DFT results

1. BaLa2O2(100) slab (space group #139), 8.3 Å film: DFT (r2SCAN) work function φ 2.29 eV
2. Ni2Ge (space group P63/mmc), Fe substituting for Ge, 1 in 12: PET-OMat-S (machine-learned potential) energy of substitution 1.09 eV
3. LaInO3 (space group P63/mmc): vdW-DF3-opt2 calculated width of the largest electronic gap close to EF 2.170 eV, calculated energy gap between occupied and unoccupied states 2.170 eV
4. Fe2PtNi(11-20) slab (space group #166), 5.2 Å film: DFT (PBEsol) work function φ 4.62 eV